Computed values

Q: What does r2SCAN+rVV10//rev-vdW-DF2 give for Ti(C$_{6}$H$_{6}$)$_{2}$(g) + 2 SiH$_{3}$CH$_{3}$(g) → TiSi$_{2}$(s) + C$_{6}$H$_{6}$(g) + 4 C$_{2}$H$_{2}$(g) + 5 H$_{2}$(g) (remark: this method missed its lab check, putting depositions too far uphill)?
A: The electronic energy of reaction is 10.04 eV, the reaction free energy at 200 °C with each gas at 1 bar is 4.75 eV, the reaction free energy at 300 °C with each gas at 1 bar is 3.81 eV and the reaction free energy at 400 °C with each gas at 1 bar is 2.86 eV.

Task: estimate the optB88-vdW//rev-vdW-DF2 result for the reaction Ru(hfac)2(CO)2(g) + 5 H2(g) + 6 O2(g) → Ru(s) + 6 CO2(g) + 6 CO(g) + 12 HF(g) (hfac: hexafluoroacetylacetonate) (remark: this method missed its lab check, putting depositions too far uphill).
Answer: electronic energy of reaction -23.78 eV, reaction free energy at 200 °C with each gas at 1 bar -32.89 eV, reaction free energy at 300 °C with each gas at 1 bar -34.80 eV and reaction free energy at 400 °C with each gas at 1 bar -36.71 eV

Q: What does rev-vdW-DF2 give for the reaction Co(CO)3(NO)(g) + 2 SiH2Cl2(g) → CoSi2(s) + 3 CO(g) + NO(g) + 4 HCl(g) (remark: this method missed its lab check, putting depositions too far uphill)?
A: The electronic energy of reaction is 5.25 eV, the reaction free energy at 200 °C with each gas at 1 bar is 1.91 eV, the reaction free energy at 300 °C with each gas at 1 bar is 1.27 eV and the reaction free energy at 400 °C with each gas at 1 bar is 0.64 eV.

Task: estimate the optB88-vdW//rev-vdW-DF2 result for the reaction Ni(acac)2(g) + 13/11 SiH4(g) → Ni(s) + 13/11 SiH3OC(CH3)(CHC(CH3)(O))(g) + 4/11 CH3C(CH2)OH(g) + 13/11 C2H4(g) + 7/11 CO2(g) (acac: acetylacetonate) (remark: this method missed its lab check, putting depositions too far uphill).
Answer: electronic energy of reaction 0.25 eV, reaction free energy at 200 °C with each gas at 1 bar -0.79 eV, reaction free energy at 300 °C with each gas at 1 bar -1.00 eV and reaction free energy at 400 °C with each gas at 1 bar -1.22 eV